| compound | space group | functional | volume per atom [Å^3/atom] |
|---|---|---|---|
| Ca3 O4 Sr1 | R-3m, No. 166 | rigid-ion Morse (force field) | 14 |